Computed values

crystal	system	theory	Hf Bader charge q (ground state) [e]	Hf Bader charge variation ΔQ with respect to the perfect lattice [e]
monoclinic HfO2	nitrogen-nitrogen pair (N(i)–N(i)), charge 0, atom: Hf with 7 O at 2.09 to 2.26 Å and 2 N at 2.26 to 2.72 Å, 2.3 Å from the defect	r²SCAN	2.64	-0.01